| Formula | Space group | Functional | Result |
|---|---|---|---|
| HfCuIn | Cmcm | DFT (r2SCAN) | plasma frequency 3.91 eV; rms Fermi velocity 4.96 ×10⁵ m/s; resistivity times mean free path 17.2 ×10⁻¹⁶ Ω m²; lowest plasma frequency 3.11 eV; highest plasma frequency 4.46 eV; resistivity times mean free path along best axis 13.2 ×10⁻¹⁶ Ω m² |
| MnNb2W | P4/mmm, No. 123 | DFT (r2SCAN) | plasma frequency 4.62 eV; rms Fermi velocity 5.23 ×10⁵ m/s; resistivity times mean free path 12.6 ×10⁻¹⁶ Ω m²; lowest plasma frequency 3.20 eV; highest plasma frequency 5.19 eV; resistivity times mean free path along best axis 9.97 ×10⁻¹⁶ Ω m² |
| Ga2La3Pt4 | C2/m, No. 12 | DFT (r2SCAN) | plasma frequency 3.42 eV; rms Fermi velocity 4.15 ×10⁵ m/s; resistivity times mean free path 18.9 ×10⁻¹⁶ Ω m²; lowest plasma frequency 2.57 eV; highest plasma frequency 4.23 eV; resistivity times mean free path along best axis 13.6 ×10⁻¹⁶ Ω m² |
| Sc3ZrC2Te2 | P3m1 | DFT (r2SCAN) | plasma frequency 2.97 eV; rms Fermi velocity 3.66 ×10⁵ m/s; resistivity times mean free path 21.6 ×10⁻¹⁶ Ω m²; lowest plasma frequency 1.01 eV; highest plasma frequency 3.57 eV; resistivity times mean free path along best axis 15.1 ×10⁻¹⁶ Ω m² |
| Ca3Pd3Cu2 | Cmcm | DFT (r2SCAN) | plasma frequency 3.60 eV; rms Fermi velocity 5.21 ×10⁵ m/s; resistivity times mean free path 21.1 ×10⁻¹⁶ Ω m²; lowest plasma frequency 3.21 eV; highest plasma frequency 3.98 eV; resistivity times mean free path along best axis 19.1 ×10⁻¹⁶ Ω m² |
| Ba2In3Rh2 | C2/m, No. 12 | DFT (r2SCAN) | plasma frequency 2.83 eV; rms Fermi velocity 4.43 ×10⁵ m/s; resistivity times mean free path 29.5 ×10⁻¹⁶ Ω m²; lowest plasma frequency 2.26 eV; highest plasma frequency 3.43 eV; resistivity times mean free path along best axis 21.5 ×10⁻¹⁶ Ω m² |
| MgHfP2 | R-3m | DFT (r2SCAN) | plasma frequency 2.28 eV; rms Fermi velocity 5.23 ×10⁵ m/s; resistivity times mean free path 50.9 ×10⁻¹⁶ Ω m²; lowest plasma frequency 2.03 eV; highest plasma frequency 2.40 eV; resistivity times mean free path along best axis 46.9 ×10⁻¹⁶ Ω m² |
| Sc12Ni6Bi | Im-3 | DFT (r2SCAN) | plasma frequency 1.70 eV; rms Fermi velocity 1.39 ×10⁵ m/s; resistivity times mean free path 28.6 ×10⁻¹⁶ Ω m² |
| Ni4PdPt4 | I4/mmm, No. 139 | DFT (r2SCAN) | plasma frequency 5.78 eV; rms Fermi velocity 3.74 ×10⁵ m/s; resistivity times mean free path 7.31 ×10⁻¹⁶ Ω m²; lowest plasma frequency 5.65 eV; highest plasma frequency 5.84 eV; resistivity times mean free path along best axis 7.21 ×10⁻¹⁶ Ω m² |
| CrMn6Al5 | Cmmm | DFT (r2SCAN) | plasma frequency 2.65 eV; rms Fermi velocity 2.75 ×10⁵ m/s; resistivity times mean free path 21.7 ×10⁻¹⁶ Ω m²; lowest plasma frequency 2.06 eV; highest plasma frequency 3.08 eV; resistivity times mean free path along best axis 18.3 ×10⁻¹⁶ Ω m² |
| Zr2AlSn | P21/m | DFT (r2SCAN) | plasma frequency 3.35 eV; rms Fermi velocity 4.48 ×10⁵ m/s; resistivity times mean free path 20.2 ×10⁻¹⁶ Ω m²; lowest plasma frequency 2.60 eV; highest plasma frequency 4.30 eV; resistivity times mean free path along best axis 12.2 ×10⁻¹⁶ Ω m² |
| BiCMg2Y | P4/mmm, No. 123 | DFT (r2SCAN) | plasma frequency 2.11 eV; rms Fermi velocity 6.26 ×10⁵ m/s; resistivity times mean free path 71.9 ×10⁻¹⁶ Ω m²; lowest plasma frequency 1.62 eV; highest plasma frequency 2.32 eV; resistivity times mean free path along best axis 61.6 ×10⁻¹⁶ Ω m² |
| Zr5PdSb3 | P63/mcm | DFT (r2SCAN) | plasma frequency 2.76 eV; rms Fermi velocity 3.23 ×10⁵ m/s; resistivity times mean free path 23.3 ×10⁻¹⁶ Ω m²; lowest plasma frequency 1.91 eV; highest plasma frequency 3.96 eV; resistivity times mean free path along best axis 11.8 ×10⁻¹⁶ Ω m² |
| CaIr5Zn7 | Imm2, No. 44 | DFT (r2SCAN) | plasma frequency 2.67 eV; rms Fermi velocity 2.73 ×10⁵ m/s; resistivity times mean free path 21.7 ×10⁻¹⁶ Ω m²; lowest plasma frequency 1.92 eV; highest plasma frequency 3.60 eV; resistivity times mean free path along best axis 14.0 ×10⁻¹⁶ Ω m² |
| Zn2Sn | Cmcm | DFT (r2SCAN) | plasma frequency 8.20 eV; rms Fermi velocity 12.7 ×10⁵ m/s; resistivity times mean free path 10.0 ×10⁻¹⁶ Ω m²; lowest plasma frequency 7.66 eV; highest plasma frequency 8.98 eV; resistivity times mean free path along best axis 9.04 ×10⁻¹⁶ Ω m² |
| CaInMg | Pnma, No. 62 | DFT (r2SCAN) | plasma frequency 3.45 eV; rms Fermi velocity 4.56 ×10⁵ m/s; resistivity times mean free path 20.5 ×10⁻¹⁶ Ω m²; lowest plasma frequency 3.14 eV; highest plasma frequency 3.94 eV; resistivity times mean free path along best axis 16.3 ×10⁻¹⁶ Ω m² |
| GaMn6N2Ni | Fm-3m, No. 225 | DFT (r2SCAN) | plasma frequency 3.00 eV; rms Fermi velocity 3.81 ×10⁵ m/s; resistivity times mean free path 23.1 ×10⁻¹⁶ Ω m²; spin polarisation of current 38 % |
| Cr2MnSe6 | C2/m, No. 12 | r2SCAN+rVV10 | plasma frequency 3.25 eV; rms Fermi velocity 4.65 ×10⁵ m/s; resistivity times mean free path 22.6 ×10⁻¹⁶ Ω m²; lowest plasma frequency 2.57 eV; highest plasma frequency 3.73 eV; resistivity times mean free path along best axis 16.9 ×10⁻¹⁶ Ω m² |
| Rb5Np2Cl12 | P-1 | r2SCAN+U | plasma frequency 0.13 eV; rms Fermi velocity 0.21 ×10⁵ m/s; resistivity times mean free path 709 ×10⁻¹⁶ Ω m²; lowest plasma frequency 0.03 eV; highest plasma frequency 0.19 eV; resistivity times mean free path along best axis 353 ×10⁻¹⁶ Ω m² |
| CaGdNi2P2 | P6_3/mmc, No. 194 | DFT (r2SCAN) | plasma frequency 3.82 eV; rms Fermi velocity 5.36 ×10⁵ m/s; resistivity times mean free path 20.0 ×10⁻¹⁶ Ω m²; lowest plasma frequency 0.89 eV; highest plasma frequency 4.64 eV; resistivity times mean free path along best axis 13.8 ×10⁻¹⁶ Ω m² |
| Cr3PbS5 | C2/m, No. 12 | DFT (r2SCAN) | plasma frequency 2.03 eV; rms Fermi velocity 3.47 ×10⁵ m/s; resistivity times mean free path 59.7 ×10⁻¹⁶ Ω m²; lowest plasma frequency 0.54 eV; highest plasma frequency 3.34 eV; resistivity times mean free path along best axis 27.2 ×10⁻¹⁶ Ω m² |
| CaRuAsF | P4/nmm | DFT (r2SCAN) | plasma frequency 2.64 eV; rms Fermi velocity 4.40 ×10⁵ m/s; resistivity times mean free path 32.3 ×10⁻¹⁶ Ω m²; lowest plasma frequency 0.17 eV; highest plasma frequency 3.23 eV; resistivity times mean free path along best axis 21.6 ×10⁻¹⁶ Ω m² |
| BaPPtZn2 | I4mm, No. 107 | DFT (r2SCAN) | plasma frequency 4.72 eV; rms Fermi velocity 7.50 ×10⁵ m/s; resistivity times mean free path 16.8 ×10⁻¹⁶ Ω m²; lowest plasma frequency 4.52 eV; highest plasma frequency 5.11 eV; resistivity times mean free path along best axis 15.0 ×10⁻¹⁶ Ω m² |
| AsHfNi2 | P6_3/mmc, No. 194 | DFT (r2SCAN) | plasma frequency 3.57 eV; rms Fermi velocity 3.19 ×10⁵ m/s; resistivity times mean free path 13.8 ×10⁻¹⁶ Ω m²; lowest plasma frequency 2.75 eV; highest plasma frequency 3.92 eV; resistivity times mean free path along best axis 12.1 ×10⁻¹⁶ Ω m² |